First-principles data

Crystal, Symmetry, Functional, Result
Al4NiYGe2, "R-3m, #166", DFT-r2SCAN, Drude plasma energy 3.5 eV; rms Fermi velocity 0.75 ×10⁶ m/s; spin-summed Fermi-level DOS 0.15 per eV per atom; Eliashberg coupling constant λ 0.18; electron-phonon coupling parameter for transport 0.17; energy below which phonons contribute 50% of the transport coupling constant λ_tr 27 meV
Ni3In2S2, R-3m, DFT-r2SCAN, Drude plasma energy 3.2 eV; rms Fermi velocity 0.40 ×10⁶ m/s; logarithmic average phonon frequency ω_log 17 meV; Allen–Dynes root-mean-square phonon frequency ω_2 24 meV; λ⟨ω²⟩ 150 meV²; energy below which phonons contribute 50% of the EPC constant λ 16 meV